r2SCAN+rVV10 run on BaAgK2Br5 (Cmc21, No. 36) finished: formation energy = -1.78 eV/atom
DFT (r2SCAN) run on Pt2NiLa3 (Pnma, No. 62) finished: formation energy = -0.92 eV/atom